Calculated properties

Task: estimate the DFT-HSE06 result for Ru6ZrSi5 (space group Cmmm).
Answer: formation energy per atom -0.86 eV per atom

Q: What does MACE-MPA-0 (machine-learned potential) give for Cu2Mn2N (space group P4/mmm)?
A: The formation energy per atom is 0.15 eV per atom.

Q: What does PET-OMat-S (machine-learned potential) give for Cr2AuN (space group Pmmn) (remark: not the ground state)?
A: The formation energy per atom is -0.24 eV per atom.

Task: estimate the DFT-HSE06 result for PdNiGe (space group P4/nmm).
Answer: formation energy per atom -0.58 eV per atom

Q: What does rVV10 give for SnHg4S4Te (space group R3m) (remark: doubtful: it includes the strain energy of another functional's geometry)?
A: The formation energy per atom is -0.13 eV per atom.

Task: estimate the DFT-PBEsol result for Ti3CaSr2O9 (space group Pm).
Answer: formation energy per atom -3.25 eV per atom

Q: What does rev-vdW-DF2 give for LaPt2Al2 (space group P4/nmm) (remark: doubtful: it includes the strain energy of another functional's geometry)?
A: The formation energy per atom is -1.12 eV per atom.

Q: What does DFT-r2SCAN give for pyrochlore Sc2Si2O7 (space group Fd-3m)?
A: The formation energy per atom is -3.41 eV per atom.

Task: estimate the N12 result for Al3RhTi2 (space group Cmmm) (remark: doubtful: it includes the strain energy of another functional's geometry).
Answer: formation energy per atom -0.57 eV per atom

Q: What does DFT-r2SCAN give for Ir2Mn (space group Cmcm) (remark: not the ground state; doubtful)?
A: The formation energy per atom is 0.03 eV per atom.

Task: estimate the PET-OMat-S (machine-learned potential) result for Al2NiCo (space group P2_1/m).
Answer: formation energy per atom -0.37 eV per atom

Q: What does DFT-HSE06 give for TlHf2C MAX phase (remark: doubtful: it includes the strain energy of another functional's geometry)?
A: The formation energy per atom is -0.77 eV per atom.